Computed values

NaLi2Cu3Te3 (Imm2)
functional: HSE06
net magnetization: 0.00 μB/atom

LiMoN2 (R3m)
functional: vdW-DF3-opt2
net magnetization: 0.00 μB/atom

K2Na2B3N3 (P321)
functional: r2SCAN
net magnetization: 0.00 μB/atom

Sr6N3HI2 (P-3m1)
functional: r2SCAN+rVV10
net magnetization: 0.00 μB/atom

AcCuSnSe3 (Cmcm)
functional: r2SCAN+rVV10
net magnetization: 0.00 μB/atom

tin tungstate (SnWO4) (Pc)
functional: r2SCAN
net magnetization: 0.00 μB/atom

sodium yttrium sulfide (NaYS2) (R-3m)
functional: r2SCAN
net magnetization: 0.00 μB/atom

CsCd4As2I3 (P-4m2)
functional: r2SCAN
net magnetization: 0.00 μB/atom

chrome carbide (Cr3C2) (Cmcm)
functional: PBEsol
net magnetization: 0.00 μB/atom

lanthanum oxyiodide (LaOI) (P4/nmm)
functional: r2SCAN+D4
net magnetization: 0.00 μB/atom

RbNaAs2 (C222_1)
functional: r2SCAN+rVV10
net magnetization: 0.00 μB/atom

NdSBr (P2_1/c)
functional: r2SCAN+D4
remark: 4f moments left out
net magnetization: 0.00 μB/atom

Mn2SnS4 (Cmmm)
functional: r2SCAN+rVV10
net magnetization: 0.00 μB/atom

Lu2CSb (P63/mmc)
functional: r2SCAN
net magnetization: 0.00 μB/atom

LuAlTeO6 (P312)
functional: r2SCAN+rVV10
net magnetization: 0.00 μB/atom

Sc2Rh6P (Fm-3m)
functional: r2SCAN
remark: the magnetic order is undecided
net magnetization: 0.00 μB/atom